First-principles data

uncovered TiN(100) vs. amorphous Si3N4 functionalized with NH2 at 4.3/nm² and NH at 4.3/nm², initial uptake of RuO4 after the inhibitor trimethoxy(propyl)silane (100 Pa; a full layer wherever it stays), 10 Pa precursor partial pressure by transition-state theory on optB88-vdW//r2SCAN+rVV10 (no better than guessing on published processes) (remark: r2SCAN+rVV10 missed its lab check on sticking probabilities; first steps on ideal surfaces, not a film's selectivity; one patch of a glass that a learned potential made; the slab has a lower form; this approach missed its lab check on selectivity) → base-10 logarithm of the TiN(100)-to-Si3N4 uptake rate ratio at 150 °C 7.9, base-10 logarithm of the TiN(100)-to-Si3N4 uptake rate ratio at 250 °C 7.3